Calculated properties

formula & functional & remark & bond dissociation enthalpy at 298 K [kJ/mol] \\
\hline
gas-phase reaction AlH2(vinyl) → AlH2 + vinyl & CCSD(T)//PBE0-D3(BJ) & not checked against measurements & 380.8 \\